First-principles data

Within ωB97M-V//ωB97X-D3(BJ), gaseous Hf(OH)⁺ (cation of: hydroxohafnium) (remark: spin-contaminated) is found to have a spin multiplicity of the ground state of 1. Within ωB97M-V//PBE0-D3(BJ), gaseous HfF3 is found to have a ground-state spin multiplicity of 2. gaseous SnMeBr (name: bromo(methyl)tin) was studied in ωB97M-V//ωB97X-D3(BJ), where its spin multiplicity of the ground state equals 1. Within ωB97M-V//ωB97X-D3(BJ), gaseous Co(acac)2⁺ (cation of: bis(acetylacetonato)cobalt) is found to have a spin multiplicity of the ground state of 5. gaseous MnMe2⁺ (cation of: dimethylmanganese) was studied in ωB97M-V//ωB97X-D3(BJ), where its spin multiplicity of the ground state equals 5. gaseous CuCp⁺ (cation of: (cyclopentadienyl)copper) was studied in ωB97M-V//ωB97X-D3(BJ), where its spin multiplicity of the ground state equals 2. gaseous Al(NMe2) was studied in ωB97M-V//PBE0-D3(BJ), where its ground-state spin multiplicity equals 1. gaseous WSCl3⁻ (anion of: trichlorosulfidotungsten) was studied in ωB97M-V//ωB97X-D3(BJ), where its spin multiplicity of the ground state equals 3. gaseous RhFCl⁻ (anion of: chlorofluororhodium) was studied in ωB97M-V//ωB97X-D3(BJ), where its spin multiplicity of the ground state equals 3. gaseous AlH2(OH2)⁻ (in loosely held pieces, anion of: aquadihydridoaluminium) was studied in ωB97M-V//ωB97X-D3(BJ), where its spin multiplicity of the ground state equals 1. gaseous ZrCl2(NEtMe)⁺ (rearranged, cation of: dichloro(ethylmethylamido)zirconium) was studied in ωB97M-V//ωB97X-D3(BJ), where its spin multiplicity of the ground state equals 1. Within ωB97M-V//ωB97X-D3(BJ), gaseous TiEt⁻ (anion of: ethyltitanium) is found to have a spin multiplicity of the ground state of 3. Within ωB97M-V//ωB97X-D3(BJ), gaseous Fe(CO)3(OH2) (name: aquatricarbonyliron) is found to have a spin multiplicity of the ground state of 3. Within ωB97M-V//ωB97X-D3(BJ), gaseous Co(MeCp)(CO) (name: carbonyl(methylcyclopentadienyl)cobalt) is found to have a spin multiplicity of the ground state of 3. Within ωB97M-V//ωB97X-D3(BJ), gaseous Si(NiPr2) (name: (diisopropylamido)silicon) is found to have a spin multiplicity of the ground state of 2. Within ωB97M-V//ωB97X-D3(BJ), gaseous NiCl2(py)⁻ (anion of: dichloro(pyridine)nickel) is found to have a spin multiplicity of the ground state of 2.